First-principles data

Ba4Nb14O23 [Cmmm, No. 65], O(i)
functional: DFT-r2SCAN
binding energy of one added O atom: 1.98 eV
volume that one added O atom takes up: 5.7 Å³
change of the cell's net moment with one O atom added: 0.00 μB

Mo2GaC MAX phase, O(i)
functional: DFT-r2SCAN
binding energy of one added O atom: 2.12 eV
volume that one added O atom takes up: 4.9 Å³
change of the cell's net moment with one O atom added: 0.00 μB

MnFe14Si [Cmmm, No. 65], O(i)
functional: DFT-r2SCAN
binding energy of one added O atom: 1.45 eV
volume that one added O atom takes up: 10.8 Å³
change of the cell's net moment with one O atom added: 1.68 μB

Ti5Ge4 [Pnma], interstitial O
functional: DFT-r2SCAN
binding energy of one added O atom: 2.65 eV
volume that one added O atom takes up: 8.1 Å³
change of the cell's net moment with one O atom added: 0.00 μB

Mn3C2 [R-3c], interstitial O
functional: DFT-r2SCAN
remark: with a doubt in its output
binding energy of one added O atom: 0.13 eV

L12 MnNi3 [Pm-3m, No. 221], O(i)
functional: DFT-r2SCAN
binding energy of one added O atom: 0.59 eV
volume that one added O atom takes up: 9.5 Å³
change of the cell's net moment with one O atom added: 2.4 μB

ScTaN2 [P6_3/mmc, No. 194], O(i)
functional: DFT-r2SCAN
binding energy of one added O atom: -0.05 eV
volume that one added O atom takes up: 10.5 Å³
change of the cell's net moment with one O atom added: 0.00 μB

ordered Hg0.25Cd0.75Te [I-42m, No. 121], O(i)
functional: DFT-r2SCAN
binding energy of one added O atom: 0.13 eV
volume that one added O atom takes up: 13.0 Å³
change of the cell's net moment with one O atom added: 0.00 μB

Sc2Ti2N3 [C2/m, No. 12], O(i)
functional: DFT-r2SCAN
binding energy of one added O atom: 5.23 eV
volume that one added O atom takes up: -1.7 Å³
change of the cell's net moment with one O atom added: 0.00 μB

α-Al2O3 [R-3c], interstitial O
functional: DFT-r2SCAN
binding energy of one added O atom: -3.89 eV
volume that one added O atom takes up: 7.7 Å³
change of the cell's net moment with one O atom added: 0.00 μB

Ga2BiP [I-42d, No. 122], O(i)
functional: r2SCAN+rVV10
binding energy of one added O atom: 1.98 eV
volume that one added O atom takes up: 12.7 Å³
change of the cell's net moment with one O atom added: 0.00 μB

Ba6MgHf(BO3)6 [R-3], interstitial O
functional: BEEF-vdW
binding energy of one added O atom: -0.94 eV
volume that one added O atom takes up: 21.0 Å³
change of the cell's net moment with one O atom added: 0.00 μB

SrMg8Ga4 [I4/mmm, No. 139], O(i)
functional: BEEF-vdW
binding energy of one added O atom: 4.86 eV
volume that one added O atom takes up: -7.6 Å³
change of the cell's net moment with one O atom added: 0.00 μB

ordered Zr0.75Ti0.25N [R-3m, No. 166], O(i)
functional: DFT-r2SCAN
binding energy of one added O atom: 0.62 eV
volume that one added O atom takes up: 11.2 Å³
change of the cell's net moment with one O atom added: 0.00 μB

Ta4Nb2C5 [C2/m], interstitial O
functional: DFT-r2SCAN
binding energy of one added O atom: 2.83 eV
volume that one added O atom takes up: 2.7 Å³
change of the cell's net moment with one O atom added: 0.00 μB

Y3TaN4 [Cmmm, No. 65], O(i)
functional: DFT-r2SCAN
binding energy of one added O atom: 2.29 eV
volume that one added O atom takes up: 13.5 Å³
change of the cell's net moment with one O atom added: 0.00 μB

La4Co3FeO12 [P-1, No. 2], O(i)
functional: DFT-r2SCAN
binding energy of one added O atom: -1.47 eV
volume that one added O atom takes up: 11.8 Å³
change of the cell's net moment with one O atom added: 0.00 μB
size of the change of volume on adding one O atom: 11.82 Å³

NbP [I4_1md, No. 109], O(i)
functional: DFT-r2SCAN
binding energy of one added O atom: 1.49 eV
volume that one added O atom takes up: 9.3 Å³
change of the cell's net moment with one O atom added: 0.00 μB